Calculated properties

crystal; symmetry; functional; remark; result
VGaO2; R-3m, no. 166; MACE-MPA-0 (machine-learned potential); doubtful: it relaxed to a cell whose proportions differ from the given one's by over 8%; "C44 45.53 GPa; Poisson's ratio (Hill) 0.239; polycrystalline longitudinal sound velocity 5.653 km s⁻¹; polycrystalline transverse sound velocity 3.309 km s⁻¹; elastic Debye temperature θD 469.0 K"
Hf4AuGa; I422, no. 97; PET-MAD-S 1.6 (machine-learned potential); -; "C44 83.11 GPa; Poisson's ratio (Hill) 0.277; polycrystalline longitudinal sound velocity 3.836 km s⁻¹; polycrystalline transverse sound velocity 2.131 km s⁻¹; elastic Debye temperature θD 260.1 K"
BeZnSnPbAs4; I-4; MACE-MPA-0 (machine-learned potential); -; "C44 32.99 GPa; maximum zone-centre vibrational frequency of the computational cell 513.5 1/cm; ΔE_mix vs. I-4 BeZnSn2As4 and I-4 BeZnPb2As4 -5.268 meV atom⁻¹; Poisson's ratio (Hill) 0.315; polycrystalline longitudinal sound velocity 3.985 km s⁻¹; polycrystalline transverse sound velocity 2.070 km s⁻¹"
TaHfSi2P2; P4mm; PET-OMAD-S (machine-learned potential); -; "C44 85.09 GPa; Poisson's ratio (Hill) 0.232; polycrystalline longitudinal sound velocity 5.838 km s⁻¹; polycrystalline transverse sound velocity 3.450 km s⁻¹; elastic Debye temperature θD 456.1 K"
Ti5Ta; P-62m, no. 189; HISS; doubtful: the cell is unstable against strain in DFT; "C44 57.28 GPa; Poisson's ratio (Hill) 0.346; polycrystalline longitudinal sound velocity 5.658 km s⁻¹; polycrystalline transverse sound velocity 2.748 km s⁻¹; elastic Debye temperature θD 355.2 K"
HfTiZnGa; I-4m2, no. 119; PET-OMAD-S (machine-learned potential); -; "C44 85.66 GPa; Poisson's ratio (Hill) 0.300; polycrystalline longitudinal sound velocity 4.497 km s⁻¹; polycrystalline transverse sound velocity 2.402 km s⁻¹; elastic Debye temperature θD 315.1 K"
InAl3SbAs3; P3m1, no. 156; PET-MAD-S 1.6 (machine-learned potential); -; "C44 26.30 GPa; Poisson's ratio (Hill) 0.275; Vickers hardness (empirical model) 4.840 GPa; polycrystalline longitudinal sound velocity 4.872 km s⁻¹; polycrystalline transverse sound velocity 2.712 km s⁻¹; elastic Debye temperature θD 304.2 K"
PtCo2Al; I-4m2; MACE-MPA-0 (machine-learned potential); -; "C44 90.13 GPa; Poisson's ratio (Hill) 0.340; polycrystalline longitudinal sound velocity 5.143 km s⁻¹; polycrystalline transverse sound velocity 2.531 km s⁻¹; elastic Debye temperature θD 361.9 K"